DFT results

One impact of a neutral 15 eV Ar atom on H-passivated 2×1 Si(100) surface with each dimer atom capped by a single H (normal-incidence trajectory, lateral offset 1.92 Å from Si (1.2 Å below top) and 0.14 Å from Si (2.5 Å below top), T = 0 K, depths from the top host atom (positive into the slab)) was studied in r²SCAN molecular dynamics (remark: one trajectory, not a mean), where its kinetic energy of the slab (at 1.3 fs) equals 0.00 eV, its kinetic energy of the slab (at 8.9 fs) equals 0.00 eV, its kinetic energy of the slab (at 16.6 fs) equals 0.01 eV, its kinetic energy of the slab (at 24.3 fs) equals 0.01 eV, its kinetic energy of the slab (at 32.4 fs) equals 0.09 eV and its kinetic energy of the slab (at 41.7 fs) equals 0.88 eV.